First-principles data

the gas-phase reaction Ti(NEt2)4 + H2S → Ti(NEt2)3(SH) + HNEt2
functional: transition-state theory on ωB97M-V//PBE0-D3(BJ)
remark: not checked against measurements; the barrier from the reactants' complex may be much higher
log10 of the rate per molecule in s⁻¹ under 100 Pa of the co-reactant (200 °C): 0.4
log10 of the rate per molecule in s⁻¹ under 100 Pa of the co-reactant (300 °C): 0.7
log10 of the rate per molecule in s⁻¹ under 100 Pa of the co-reactant (400 °C): 0.9

gas-phase reaction Sn(dmamp)2 + NH3 → Sn(NH2)(dmamp) + Hdmamp, dmamp: 1-dimethylamino-2-methyl-2-propoxo
functional: transition-state theory on r²SCAN-D4//PBE0-D3(BJ)
remark: not checked against measurements; the saddle lies below the separated products; the barrier from the reactants' complex may be much higher
log10 of the rate per molecule in s⁻¹ under 100 Pa of the co-reactant (200 °C): -3.3
log10 of the rate per molecule in s⁻¹ under 100 Pa of the co-reactant (300 °C): -2.3
log10 of the rate per molecule in s⁻¹ under 100 Pa of the co-reactant (400 °C): -1.6

gas-phase reaction VEt4 + H2O → VEt3(OH) + C2H6
functional: transition-state theory on ωB97M-V//PBE0-D3(BJ)
remark: not checked against measurements; the barrier from the reactants' complex may be much higher
log10 of the rate per molecule in s⁻¹ under 100 Pa of the co-reactant (200 °C): -2.4
log10 of the rate per molecule in s⁻¹ under 100 Pa of the co-reactant (300 °C): -1.6
log10 of the rate per molecule in s⁻¹ under 100 Pa of the co-reactant (400 °C): -1.1

gas-phase reaction Si(nPr)(OMe)3 + H2O → Si(OH)(OMe)3 + C3H8
functional: transition-state theory on PBE0-D3(BJ)
remark: not checked against measurements; the barrier from the reactants' complex may be much higher
log10 of the rate per molecule in s⁻¹ under 100 Pa of the co-reactant (200 °C): -16.6
log10 of the rate per molecule in s⁻¹ under 100 Pa of the co-reactant (300 °C): -13.5
log10 of the rate per molecule in s⁻¹ under 100 Pa of the co-reactant (400 °C): -11.3

gas-phase reaction Si2Cl6 + H2O → Si(SiCl3)Cl2(OH) + HCl
functional: transition-state theory on ωB97M(2)//PBE0-D3(BJ)
remark: not checked against measurements; the barrier from the reactants' complex may be much higher
log10 of the rate per molecule in s⁻¹ under 100 Pa of the co-reactant (200 °C): -5.3
log10 of the rate per molecule in s⁻¹ under 100 Pa of the co-reactant (300 °C): -3.9
log10 of the rate per molecule in s⁻¹ under 100 Pa of the co-reactant (400 °C): -2.9

gas-phase reaction SiH2Br2 + H2O → SiH2Br(OH) + HBr
functional: transition-state theory on r²SCAN-D4//PBE0-D3(BJ)
remark: not checked against measurements; the barrier from the reactants' complex may be much higher
log10 of the rate per molecule in s⁻¹ under 100 Pa of the co-reactant (200 °C): -1.7
log10 of the rate per molecule in s⁻¹ under 100 Pa of the co-reactant (300 °C): -1.0
log10 of the rate per molecule in s⁻¹ under 100 Pa of the co-reactant (400 °C): -0.4

gas-phase reaction TaMe5 + H2S → TaMe4(SH) + CH4
functional: transition-state theory on ωB97M(2)//PBE0-D3(BJ)
remark: not checked against measurements; the barrier from the reactants' complex may be much higher
log10 of the rate per molecule in s⁻¹ under 100 Pa of the co-reactant (200 °C): -1.1
log10 of the rate per molecule in s⁻¹ under 100 Pa of the co-reactant (300 °C): -0.5
log10 of the rate per molecule in s⁻¹ under 100 Pa of the co-reactant (400 °C): -0.1

the gas-phase reaction Mo(NtBu)2(NMe2)2 + NH3 → Mo(NtBu)2(NH2)(NMe2) + HNMe2
functional: transition-state theory on ωB97M-V//PBE0-D3(BJ)
remark: not checked against measurements; the barrier from the reactants' complex may be much higher
log10 of the rate per molecule in s⁻¹ under 100 Pa of the co-reactant (200 °C): -3.9
log10 of the rate per molecule in s⁻¹ under 100 Pa of the co-reactant (300 °C): -2.9
log10 of the rate per molecule in s⁻¹ under 100 Pa of the co-reactant (400 °C): -2.1

gas-phase reaction GeH4 + H2S → GeH3(SH) + H2
functional: transition-state theory on r²SCAN-D4//PBE0-D3(BJ)
remark: not checked against measurements; the barrier from the reactants' complex may be much higher
log10 of the rate per molecule in s⁻¹ under 100 Pa of the co-reactant (200 °C): -18.2
log10 of the rate per molecule in s⁻¹ under 100 Pa of the co-reactant (300 °C): -14.2
log10 of the rate per molecule in s⁻¹ under 100 Pa of the co-reactant (400 °C): -11.4

gas-phase reaction TiMe4 + HF → TiMe3F + CH4
functional: transition-state theory on ωB97M-V//PBE0-D3(BJ)
remark: not checked against measurements; the reactants first form a complex; the barrier from the reactants' complex may be much higher
log10 of the rate per molecule in s⁻¹ under 100 Pa of the co-reactant (200 °C): 3.8
log10 of the rate per molecule in s⁻¹ under 100 Pa of the co-reactant (300 °C): 3.7
log10 of the rate per molecule in s⁻¹ under 100 Pa of the co-reactant (400 °C): 3.6

gas-phase reaction W(OEt)6 + H2O → W(OH)(OEt)5 + EtOH
functional: transition-state theory on ωB97M-V//PBE0-D3(BJ)
remark: not checked against measurements; the barrier from the reactants' complex may be much higher
log10 of the rate per molecule in s⁻¹ under 100 Pa of the co-reactant (200 °C): -6.4
log10 of the rate per molecule in s⁻¹ under 100 Pa of the co-reactant (300 °C): -5.1
log10 of the rate per molecule in s⁻¹ under 100 Pa of the co-reactant (400 °C): -4.1

gas-phase reaction MoF6 + SiH4 → MoHF5 + SiH3F
functional: transition-state theory on PBE0-D3(BJ)
remark: not checked against measurements
log10 of the rate per molecule in s⁻¹ under 100 Pa of the co-reactant (200 °C): -7.0
log10 of the rate per molecule in s⁻¹ under 100 Pa of the co-reactant (300 °C): -5.2
log10 of the rate per molecule in s⁻¹ under 100 Pa of the co-reactant (400 °C): -3.9

the gas-phase reaction SiMe3(NC4H8) + HF → SiMe2F(NC4H8) + CH4, NC4H8: pyrrolidino
functional: transition-state theory on ωB97M(2)//PBE0-D3(BJ)
remark: not checked against measurements; the barrier from the reactants' complex may be much higher
log10 of the rate per molecule in s⁻¹ under 100 Pa of the co-reactant (200 °C): -12.7
log10 of the rate per molecule in s⁻¹ under 100 Pa of the co-reactant (300 °C): -10.2
log10 of the rate per molecule in s⁻¹ under 100 Pa of the co-reactant (400 °C): -8.4

gas-phase reaction MoCp(allyl)(CO)2 + H2 → Mo(allyl)H(CO)2 + CpH
functional: transition-state theory on CCSD(T)//PBE0-D3(BJ)
remark: not checked against measurements; the saddle lies below the separated products; oxidative addition wasn't searched
log10 of the rate per molecule in s⁻¹ under 100 Pa of the co-reactant (200 °C): -22.7
log10 of the rate per molecule in s⁻¹ under 100 Pa of the co-reactant (300 °C): -17.9
log10 of the rate per molecule in s⁻¹ under 100 Pa of the co-reactant (400 °C): -14.6

the gas-phase reaction Hf(NEt2)4 + NH3 → Hf(NH2)(NEt2)3 + HNEt2
functional: transition-state theory on r²SCAN-D4//PBE0-D3(BJ)
remark: not checked against measurements; the barrier from the reactants' complex may be much higher
log10 of the rate per molecule in s⁻¹ under 100 Pa of the co-reactant (200 °C): 0.2
log10 of the rate per molecule in s⁻¹ under 100 Pa of the co-reactant (300 °C): 0.5
log10 of the rate per molecule in s⁻¹ under 100 Pa of the co-reactant (400 °C): 0.8

gas-phase reaction Al(NEtMe)3 + H2O → Al(NEtMe)2(OH) + HNEtMe
functional: transition-state theory on PBE0-D3(BJ)
remark: not checked against measurements; the saddle lies below the separated products; the reactants first form a complex; the barrier from the reactants' complex may be much higher
log10 of the rate per molecule in s⁻¹ under 100 Pa of the co-reactant (300 °C): 6.7
log10 of the rate per molecule in s⁻¹ under 100 Pa of the co-reactant (400 °C): 5.9

gas-phase reaction MoO2Cl2 + SiH4 → MoO2HCl + SiH3Cl
functional: transition-state theory on r²SCAN-D4//PBE0-D3(BJ)
remark: not checked against measurements
log10 of the rate per molecule in s⁻¹ under 100 Pa of the co-reactant (200 °C): -8.8
log10 of the rate per molecule in s⁻¹ under 100 Pa of the co-reactant (300 °C): -6.8
log10 of the rate per molecule in s⁻¹ under 100 Pa of the co-reactant (400 °C): -5.3

gas-phase reaction Ga(OMe)3 + H2S → Ga(OMe)2(SH) + MeOH
functional: transition-state theory on ωB97M(2)//PBE0-D3(BJ)
remark: not checked against measurements; the reactants first form a complex; the barrier from the reactants' complex may be much higher
log10 of the rate per molecule in s⁻¹ under 100 Pa of the co-reactant (200 °C): 3.7
log10 of the rate per molecule in s⁻¹ under 100 Pa of the co-reactant (300 °C): 3.4
log10 of the rate per molecule in s⁻¹ under 100 Pa of the co-reactant (400 °C): 3.3

gas-phase reaction TaH5 + HF → TaH4F + H2
functional: transition-state theory on ωB97M(2)//PBE0-D3(BJ)
remark: not checked against measurements; the reactants first form a complex; the barrier from the reactants' complex may be much higher
log10 of the rate per molecule in s⁻¹ under 100 Pa of the co-reactant (300 °C): 6.7
log10 of the rate per molecule in s⁻¹ under 100 Pa of the co-reactant (400 °C): 6.2

gas-phase reaction SbI3 + NH3 → SbI2(NH2) + HI
functional: transition-state theory on r²SCAN-D4//ωB97M-V
remark: not checked against measurements; the saddle lies below the separated products; the barrier from the reactants' complex may be much higher
log10 of the rate per molecule in s⁻¹ under 100 Pa of the co-reactant (200 °C): -4.0
log10 of the rate per molecule in s⁻¹ under 100 Pa of the co-reactant (300 °C): -2.8
log10 of the rate per molecule in s⁻¹ under 100 Pa of the co-reactant (400 °C): -1.9

gas-phase reaction Ti(OMe)4 + SiH4 → TiH(OMe)3 + SiH3(OMe)
functional: transition-state theory on ωB97M(2)//PBE0-D3(BJ)
remark: not checked against measurements; the saddle lies below the separated products; a lower saddle may have been missed
log10 of the rate per molecule in s⁻¹ under 100 Pa of the co-reactant (200 °C): -3.8
log10 of the rate per molecule in s⁻¹ under 100 Pa of the co-reactant (300 °C): -2.8
log10 of the rate per molecule in s⁻¹ under 100 Pa of the co-reactant (400 °C): -2.0

the gas-phase reaction ZnH2 + H2S → ZnH(SH) + H2
functional: transition-state theory on CCSD(T)//PBE0-D3(BJ)
remark: not checked against measurements; the barrier from the reactants' complex may be much higher
log10 of the rate per molecule in s⁻¹ under 100 Pa of the co-reactant (200 °C): -2.7
log10 of the rate per molecule in s⁻¹ under 100 Pa of the co-reactant (300 °C): -1.4
log10 of the rate per molecule in s⁻¹ under 100 Pa of the co-reactant (400 °C): -0.5

the gas-phase reaction Ge(OEt)4 + H2O → Ge(OH)(OEt)3 + EtOH
functional: transition-state theory on ωB97M-V//PBE0-D3(BJ)
remark: not checked against measurements; the barrier from the reactants' complex may be much higher
log10 of the rate per molecule in s⁻¹ under 100 Pa of the co-reactant (200 °C): -4.2
log10 of the rate per molecule in s⁻¹ under 100 Pa of the co-reactant (300 °C): -3.2
log10 of the rate per molecule in s⁻¹ under 100 Pa of the co-reactant (400 °C): -2.4

the gas-phase reaction Ta(NtBu)(NMe2)3 + NH3 → Ta(NtBu)(NH2)(NMe2)2 + HNMe2
functional: transition-state theory on ωB97M-V//PBE0-D3(BJ)
remark: not checked against measurements; the barrier from the reactants' complex may be much higher
log10 of the rate per molecule in s⁻¹ under 100 Pa of the co-reactant (200 °C): -1.5
log10 of the rate per molecule in s⁻¹ under 100 Pa of the co-reactant (300 °C): -0.8
log10 of the rate per molecule in s⁻¹ under 100 Pa of the co-reactant (400 °C): -0.3